Simulation summary

R3̄m AgInO₂(011̄2)/P4₁2₁2 TeO₂(101)
functional: r2SCAN+rVV10 with HSE06 band edges
valence offset (film less substrate): 1.29 eV
conduction offset (film less substrate): -1.22 eV

Pmn21 Cu2MgSiSe4(010) on Pmn21 Cu3PSe4(010)
functional: r2SCAN+rVV10 with HSE06 band edges
valence offset (film less substrate): -0.435 eV
conduction offset (film less substrate): 0.610 eV

P4/nmm WO3(001) on Fm-3m KF(100)
functional: r2SCAN+rVV10 with HSE06 band edges
valence offset (film less substrate): -0.817 eV
conduction offset (film less substrate): -7.55 eV

Ima2 Sr₂In₂O₅(100)/Fd3̄m Ge(110)
functional: r2SCAN+rVV10 with HSE06 band edges
valence offset (film less substrate): -1.56 eV
conduction offset (film less substrate): 0.0675 eV

I4₁/amd BaCu₂O₂(001)/P4̄m2 InGaP₂(001) [zincblende (100)]
functional: r2SCAN+rVV10 with HSE06 band edges
valence offset (film less substrate): -1.15 eV
conduction offset (film less substrate): -0.351 eV

P63mc GaN(11-20) on I-42d CaGeN2(001)
functional: r2SCAN+rVV10 with HSE06 band edges
valence offset (film less substrate): 0.596 eV
conduction offset (film less substrate): -0.214 eV

P3̄m1 CaMg₂As₂(0001)/R3̄m Bi₂Te₂Se(0001)
functional: r2SCAN+rVV10 with HSE06 band edges
valence offset (film less substrate): 1.14 eV
conduction offset (film less substrate): 2.69 eV

P4₂/nmc ZrO₂(001)/Ibam Ba₂ZnBi₂(010)
functional: r2SCAN+rVV10 with HSE06 band edges
valence offset (film less substrate): -5.38 eV
conduction offset (film less substrate): 0.280 eV

I41/amd Mg2NF(101) on P213 ZrOS(110), fit 2
functional: r2SCAN+rVV10 with HSE06 band edges
valence offset (film less substrate): 0.923 eV
conduction offset (film less substrate): 1.11 eV

I4₁/a SrWO₄(001)/I4₁/amd TiO₂(112)
functional: r2SCAN+rVV10 with HSE06 band edges
valence offset (film less substrate): -0.826 eV
conduction offset (film less substrate): 1.53 eV

Fm3̄m SrSe(100)/P6₃/mmc BN(0001)
functional: r2SCAN+rVV10 with HSE06 band edges
valence offset (film less substrate): 2.07 eV
conduction offset (film less substrate): -0.503 eV

F-43m GaP(110) on Pnma YScO3(100)
functional: r2SCAN+rVV10 with HSE06 band edges
valence offset (film less substrate): 2.67 eV
conduction offset (film less substrate): -1.42 eV

Pnma BaBr2(001) on Fm-3m GeTe(100)
functional: r2SCAN+rVV10 with HSE06 band edges
valence offset (film less substrate): -2.44 eV
conduction offset (film less substrate): 2.47 eV

Pmc2₁ ScAlN₂(010) [wurtzite (10-10)]/P4/nmm BiOI(001)
functional: r2SCAN+rVV10 with HSE06 band edges
valence offset (film less substrate): 1.67 eV
conduction offset (film less substrate): 3.87 eV

Pnma GaO₂H(100)/C2/m Ga₂O₃(100)
functional: r2SCAN+rVV10 with HSE06 band edges
valence offset (film less substrate): -1.02 eV
conduction offset (film less substrate): 0.332 eV

F4̄3m GaAs(110)/F4̄3m InP(100), coincidence cell 2
functional: r2SCAN+rVV10 with HSE06 band edges
valence offset (film less substrate): 0.943 eV
conduction offset (film less substrate): 0.867 eV
measured: the interface of InP with GaAs: conduction band offset 0.43 eV (in size)

Pnma CaZrO₃(001)/F4̄3m CdTe(110)
functional: r2SCAN+rVV10 with HSE06 band edges
valence offset (film less substrate): -2.44 eV
conduction offset (film less substrate): 1.90 eV

P63mc CuI(10-10) on Fm-3m SrSe(100), fit 2
functional: r2SCAN+rVV10 with HSE06 band edges
valence offset (film less substrate): 1.13 eV
conduction offset (film less substrate): 0.779 eV

Fm3̄m CsH(100)/Pca2₁ HfO₂(100)
functional: r2SCAN+rVV10 with HSE06 band edges
valence offset (film less substrate): 3.39 eV
conduction offset (film less substrate): 0.569 eV

I-42d AgAlTe2(101) on F-43m GaAs(110)
functional: r2SCAN+rVV10 with HSE06 band edges
valence offset (film less substrate): -0.371 eV
conduction offset (film less substrate): 0.286 eV

P4mm PbTiO₃(100)/Fd3̄m Ge(110), coincidence cell 2
functional: r2SCAN+rVV10 with HSE06 band edges
valence offset (film less substrate): -1.91 eV
conduction offset (film less substrate): 0.279 eV

I4/mmm K₂HgO₂(110)/Cmcm Ta₃N₅(001), coincidence cell 2
functional: r2SCAN+rVV10 with HSE06 band edges
valence offset (film less substrate): -1.06 eV
conduction offset (film less substrate): -0.0106 eV

P6₃mc GaN(101̄0)/P6₃/mmc GaS(0001)
functional: r2SCAN+rVV10 with HSE06 band edges
valence offset (film less substrate): -0.291 eV
conduction offset (film less substrate): 0.631 eV

Fm3̄m Ar(111)/Fd3̄m Si(111), coincidence cell 4
functional: r2SCAN+rVV10 with HSE06 band edges
valence offset (film less substrate): -5.79 eV
conduction offset (film less substrate): 3.51 eV